Simulation summary

Formula; Symmetry; System; Functional; Result
monoclinic ordered In0.4Ga0.6P0.4Sb0.6; #8; Mg_In center (next to 2 P and 2 Sb), substitution level 1/6; HSE06 hybrid DFT; "computed largest energy gap near the Fermi level 0.614 eV; computed highest occupied to lowest unoccupied eigenvalue gap 0.000 eV"
monoclinic PdNb2TeSe5; #8; -; rev-vdW-DF2; DOS within ~0.4 eV of EF 0.232 states/eV per atom